DFT results

* AlPSe4 (space group I222): HSE06 calculated least direct gap 2.40 eV, calculated band gap with spin-orbit coupling 2.20 eV
* Br8Mn2RbTl (space group P-3): r2SCAN+U+rVV10 calculated least direct gap 1.11 eV, calculated band gap with spin-orbit coupling 1.03 eV
* LaHoS3 (space group P21/m): HSE06 (remark: 4f levels left out) calculated least direct gap 1.49 eV
* KU(PO4)2 (space group R-3): HSE06 calculated least direct gap 4.03 eV
* C15H8O7S (space group P-1): HSE06 calculated least direct gap 2.27 eV, calculated band gap with spin-orbit coupling 2.22 eV
* CuF6K3 (space group P21/c): HSE06 calculated least direct gap 4.37 eV
* C22H14Br2F4N6O2Zn (space group C2): HSE06 calculated least direct gap 3.35 eV, calculated band gap with spin-orbit coupling 3.31 eV
* FePtSn2Ta2 (space group I-42d): HSE06 calculated least direct gap 1.57 eV, calculated band gap with spin-orbit coupling 1.33 eV, calculated least direct gap with spin-orbit coupling 1.51 eV
* AgPuS3Tl (space group Cmcm): HSE06 calculated least direct gap 1.24 eV
* CdO2Zn (space group Pna21): r²SCAN calculated least direct gap 0.48 eV
* C15H11FO (space group P-1): HSE06 calculated least direct gap 3.15 eV, calculated band gap with spin-orbit coupling 3.13 eV
* BaCaHgSb2 (space group Cmc21): HSE06 calculated least direct gap 0.65 eV, calculated band gap with spin-orbit coupling 0.43 eV, calculated least direct gap with spin-orbit coupling 0.45 eV